Calculated properties

* SrMgZn (P4/nmm): PET-OMat-S (machine-learned potential) incompressibility 25 GPa
* β-Sn, uniaxial [110] strain of +3%: DFT-HSE06 calculated band-gap energy 0.0 eV [experiment: unstrained Sn (I41/amd): band gap = 0 eV (a metal, no gap)]
* ZnGaN2 (P-4m2): DFT-r2SCAN cell volume per atom 12 Å³/atom
* Au5Ni (P4/mmm): MACE-MPA-0 (machine-learned potential) C44 34.72 GPa, Poisson's ratio from the Hill-averaged bulk and shear moduli 0.416, aggregate compressional wave velocity VP 3.172 km s⁻¹, S-wave velocity of the polycrystalline material 1.205 km s⁻¹, θD^el 158.7 K